{"formula": "gallium arsenide (GaAs)", "case": "boron-gallium pair (BGa–GaAs), charge -1, spin 1/2, about Cs symmetry, nucleus: As with 4 Ga at 2.45 to 2.46 Å, 4.1 Å from the atom with the most spin, mean of 2 alike", "xc": "HSE06", "remark": "rough, as it's sensitive to the k-mesh", "C_Q(⁷⁵As) [MHz]": -15.2, "η": 0.61}